We ran PBEsol+SOC on Co-site Ir in L21 VCo2Ga (x_Ir = 25%) and found that its mean density of states in a window of roughly ±0.4 eV centred on E_F is 0.753 states/eV per atom, its M_tot per cell is 4.03 μ_B, its largest local magnetic moment (spin contribution) is 1.166 μ_B and its largest single-atom μ_orb (magnitude) is 0.023 μ_B.
When Mn-site Zn (site 1 of 2) in tetragonal Mn3Co4Si (I4/mmm, no. 139) (site fraction 1/12) is calculated with GGA-PBEsol, the mean density of states in a window of roughly ±0.4 eV centred on E_F is 0.636 states/eV per atom, the near-E_F spin polarization is 72.04 %, the M_tot per cell is 47.13 μ_B and the largest local magnetic moment (spin contribution) is 2.817 μ_B.
We ran vdW-DF2 on a neutral Pt-on-Al antisite (site 1 of 3) in tetragonal Sr2Pt3PdAl4 (P-4m2, no. 115) (30-site supercell) and found that its mean density of states in a window of roughly ±0.4 eV centred on E_F is 0.461 states/eV per atom.
When tetragonal FeNi6Al (P4/mmm, no. 123) is calculated with DFT-LDA, the mean density of states in a window of roughly ±0.4 eV centred on E_F is 0.848 states/eV per atom, the near-E_F spin polarization is -28.48 % and the largest local magnetic moment (spin contribution) is 2.740 μ_B.
When Pt-site Nb (site 3 of 3) in tetragonal Pt3Al (P4/mbm, no. 127) (site fraction 1/24) is calculated with r2SCAN+rVV10, the mean density of states in a window of roughly ±0.4 eV centred on E_F is 0.415 states/eV per atom.
We ran rVV10 on HfZrPtSe6 (P3m1) and found that its mean density of states in a window of roughly ±0.4 eV centred on E_F is 0.166 states/eV per atom.
When Ge-site Ga (5-fold site) in tetragonal BaPtGe3 (I4mm, no. 107) (site fraction 1/15) is calculated with mBEEF, the mean density of states in a window of roughly ±0.4 eV centred on E_F is 0.342 states/eV per atom.
We ran r²SCAN on trigonal CoCuIn3 (P3m1, no. 156) and found that its mean density of states in a window of roughly ±0.4 eV centred on E_F is 0.408 states/eV per atom.
When the neutral N interstitial in tetragonal Nb8Pd (I4/mmm, no. 139) (27-site supercell) is calculated with r²SCAN, the mean density of states in a window of roughly ±0.4 eV centred on E_F is 0.818 states/eV per atom.
When Li substituting for Ag in Ba2AgZn3 (Fmmm) (1 in 4) is calculated with HSE, the mean density of states in a window of roughly ±0.4 eV centred on E_F is 0.647 states/eV per atom.
When CaZnGa3 (I-4m2) is calculated with HSE03, the mean density of states in a window of roughly ±0.4 eV centred on E_F is 0.191 states/eV per atom.
We ran r²SCAN on a neutral C interstitial in CrFeIr2 (Pmm2) (32-atom cell) (remark: doubtful: the cells may be in different spin or electronic states, so their differences needn't come from the stated change) and found that its mean density of states in a window of roughly ±0.4 eV centred on E_F is 0.713 states/eV per atom.
We ran HSE on a neutral Ge-on-Se antisite (3-fold site) in cubic Cr4GeSe8 (F-43m, no. 216) (26-site supercell) and found that its mean density of states in a window of roughly ±0.4 eV centred on E_F is 0.144 states/eV per atom, its near-E_F spin polarization is -26.58 %, its M_tot per cell is 22.13 μ_B and its largest local magnetic moment (spin contribution) is 3.074 μ_B.
When monoclinic SnPtS3Te (Cm, no. 8) is calculated with r²SCAN, the mean density of states in a window of roughly ±0.4 eV centred on E_F is 0.127 states/eV per atom.
We ran r²SCAN on Co substituting for Ni (next to 12 Ni) in Ni7Sn (Fm-3m) (1 in 28) and found that its mean density of states in a window of roughly ±0.4 eV centred on E_F is 0.964 states/eV per atom, its near-E_F spin polarization is -62.72 %, its M_tot per cell is 16.04 μ_B and its largest local magnetic moment (spin contribution) is 2.205 μ_B.
We ran r²SCAN on vanadium-site W in rhombohedral Zr2TiVC4 (R3m, no. 160) (site fraction 1/4) and found that its mean density of states in a window of roughly ±0.4 eV centred on E_F is 0.261 states/eV per atom.